Computed values

Crystal; Space group; Case; Theory; Remark; Result
alpha-Al2O3; R-3c; Mo on Al's site, net spin 2 μB at charge +1 and 3 μB at charge 0; DD-r2SCAN; -; "mass-weighted atomic displacement between the relaxed +1 and 0 charge states 0.92 amu^½ Å; max. atomic displacement, +1/0 0.08 angstrom"
(CH₃)₃CNH₂ on Ru(0001) at an initial Cp coverage of 1.9 nm⁻²; -; 1.59 nm² of surface per periodic cell; r2SCAN+rVV10//rev-vdW-DF2; "the same calculation in rev-vdW-DF2 missed its lab check on clean surfaces; the clean surface's cell may differ in width"; adsorption energy difference from the bare surface (positive if weaker) 0.43 eV
HCl/hydroxylated m-ZrO₂(1̄11), θ(HCl) = 0.8 nm⁻², bridging OH before adsorption 4.5 nm⁻²; -; simulation cell with a 1.33 nm² cross-section parallel to the surface; HSE06//r2SCAN+rVV10; a rebuilt layer, which a real surface needn't reach; vacuum-level shift ΔE_vac from the unmodified surface, with the slab-interior potential as reference 0.26 eV
InGaZnO₄ in the amorphous phase; -; "O atom (bonded to 1 In, 1 Ga and 1 Zn; 3.55 Å from the defect) at an O vacancy holding one H (charge -1; as H on metal; the missing O was bonded to 2 In and 2 Zn; nearest metals Zn at 1.8 Å, Zn at 2.0 Å, In at 2.1 Å, In at 2.6 Å and Zn at 3.8 Å)"; LAK on r2SCAN geometries; "such values missed their lab check; a learned potential made the glass; it may ionize in a larger cell; metals trap two of the electrons, and in HSE06 such forms are almost never as stable as charge +1; the sign means little, as η is near 1"; oxygen-17 quadrupolar coupling C_Q -4.06 MHz
amorphous In-Ga-Zn oxide (In:Ga:Zn = 2:3:1); -; "O atom (bonded to 1 In and 2 Ga; 3.26 Å from the defect) at an O vacancy (charge +2; the missing O was bonded to 2 In, 1 Ga and 1 Zn; nearest metals In at 2.0 Å, Zn at 2.0 Å, In at 2.4 Å, Ga at 2.6 Å and Ga at 3.6 Å)"; HSE06 on r2SCAN geometries; "such values missed their lab check; a learned potential made the glass; the sign means little, as η is near 1"; oxygen-17 quadrupolar coupling C_Q 3.16 MHz
α-phase Ga₂O₃ (space group R-3c) with 6.25% of the Ga atoms replaced by Nb (2.6×10²¹ cm⁻³); -; periodic dopants in charge state q = 0, undoped lattice parameters from r2SCAN, w/o SOC; TASK on r2SCAN geometries; "not checked against measurements; one dopant per cell can't show mixed charge states"; number of free charge carriers in the host bands per impurity atom 0.00
wurtzite AlN; -; C_{N}–Ca_{Al}, charge +1, spin 1/2, about Cs symmetry, nucleus: C with 3 Al at 1.97 to 1.98 Å and 1 Ca at 2.31 Å, part of the defect, 3.75 Å from the atom with the most spin; DFT-HSE06; this charge is never the stable one; "A(¹³C) principal value (smallest in magnitude) -0.53 MHz; ¹³C hyperfine tensor eigenvalue with the second-largest absolute value 60.9 MHz; ¹³C hyperfine principal value Azz (largest in magnitude) -64.6 MHz; core-polarization contribution to the ¹³C isotropic hyperfine coupling constant 0.37 MHz"
B4 ZnO; -; K on Zn's site, charge 0, spin 1/2, about Cs symmetry, nucleus: K with 5 O at 2.39 to 3.16 Å, part of the defect, 2.39 Å from the atom with the most spin; r2SCAN on HSE06 geometries; -; "quadrupole coupling constant CQ of ³⁹K 0.47 MHz; atomic spin population (Voronoi partitioning) 0.011 electrons"